{"formula": "gaseous Ge(OH)(dmamp)", "case": "name: (1-dimethylamino-2-methyl-2-propoxo)(hydroxo)germanium", "xc": "ωB97M-V//ωB97X-D3(BJ)", "remark": "the ion is at best metastable", "Ge 4p share of the extra electron's orbital in the rearranged anion [%]": 85, "O 2p share of the extra electron's orbital in the rearranged anion [%]": 10, "share of the extra electron's orbital in the rearranged anion that lies outside the free atoms' occupied shells [%]": 5, "root-mean-square radius of the extra electron's orbital in the rearranged anion [Å]": 2.2}